Calculated properties

Q: What does PBE give for zinc-blende InAs [F-43m] (-1.6% biaxial strain in the (001) plane)?
A: The D<sub>calc</sub> is 5.398 g/cm3, the mean nearest-neighbour distance is 2.667 Å, the shortest As nearest-neighbour distance is 2.667 Å, the longest As–X distance (X = first-shell neighbor) is 2.667 Å and the perpendicular strain ε<sub>⊥</sub> along the (001) normal is 1.677 %.
When unstrained InAs (zincblende, F-43m) is measured, the density is 5.67 g/cm³ (300 K).

Task: estimate the PBEsol result for In7N4P3 [R3m].
Answer: D<sub>calc</sub> 5.845 g/cm3, mean nearest-neighbour distance 2.272 Å, lattice constant a 3.769 Å, unit-cell parameter c 65.98 Å and d<sub>avg</sub> (In site to first-shell neighbours) 2.310 Å

Q: What does PBE give for PdCoB [Fmmm]?
A: The D<sub>calc</sub> is 9.272 g/cm3, the mean nearest-neighbour distance is 2.245 Å, the lattice constant a is 4.636 Å, the b-axis lattice constant is 7.314 Å, the unit-cell parameter c is 7.444 Å and the average distance from the Pd site to its 15 nearest neighbors is 2.628 Å.

Q: What does PBEsol give for ScGa<sub>2</sub>AlO<sub>6</sub> [R3]?
A: The D<sub>calc</sub> is 5.186 g/cm3, the mean nearest-neighbour distance is 1.924 Å, the lattice constant a is 5.042 Å, the unit-cell parameter c is 13.41 Å and the average distance from the Ga site to its 6 nearest neighbors is 2.012 Å.